Computed values

4H-carborundum (space group P6₃mc, hexagonal), defect pair of a B-for-C substitution and interstitial C
functional: HSE
remark: B_C–C_i(+2) has rearranged away from the named sites
μ_spin(q = +2): 1 μB

ferroelectric orthorhombic hafnium(IV) oxide, defect pair of an Al-for-Hf substitution and a Si-for-Hf substitution
functional: HSE
remark: the host may rearrange around Al_Hf–Si_Hf(+2); another spin is within 0.1 eV
μ_spin(q = +2): 3 μB

monoclinic ZrO2 (space group P21/c), Nb on Zr's site next to Sr on Zr's site
functional: HSE
remark: the host may rearrange around Nb_Zr–Sr_Zr(+2); a lower state of Nb_Zr–Sr_Zr(+2) may be missing
μ_spin(q = +2): 1 μB